First-principles data

crystal, symmetry, case, method, result
RbNaLi2O2, Pmn21, +2.4% uniaxial strain along [001], PBEsol, longest center-to-vertex distance in the Na coordination polyhedron 2.494 Å; mean transverse normal strain -0.158 %
monoclinic caustic soda, -, +1.5% [010] uniaxial strain, PBEsol, longest center-to-vertex distance in the Na coordination polyhedron 2.788 Å; mean transverse normal strain -0.298 %
NaMnO2, P-1, -1% biaxial strain in the (001) plane, PBEsol, longest center-to-vertex distance in the Na coordination polyhedron 2.394 Å; ε_zz (z normal to the (001) plane) 0.557 %
Na2Ag3Cl5, C2/m, -1% biaxial strain in the (100) plane, PBEsol, longest center-to-vertex distance in the Na coordination polyhedron 2.812 Å; ε_zz (z normal to the (100) plane) 1.254 %